Calculated properties

crystal & space group & theory & remark & highest spin moment of any atom [μB] \\
\hline
Tl$_2$Pb$_2$CrO$_6$ (thallium lead chromium oxide) & I4/mmm, tetragonal & PBE & doubtful & 1.190 \\
Rb$_2$BaV$_4$O$_{12}$ (rubidium barium vanadium oxide) & P4/mmm, tetragonal & PBE+U & - & 0.000 \\
Co$_3$AlB (cobalt aluminum boride) & Pm$\bar{3}$m, cubic & LDA & - & 0.002 \\
LiCoSi$_2$O$_6$ & Cc, monoclinic & r2SCAN & - & 3.030 \\